DFT results

amorphous InGaZnO4 (cooled at 3 K/ps), Zn atom (bonded to 4 O at 1.93 to 1.96 Å), defect-free, quenched sample 1
functional: HSE06 on r2SCAN geometries
remark: such values missed their lab check; a learned potential made the glass; the sign means little, as η is near 1
C_Q(⁶⁷Zn): -14.7 MHz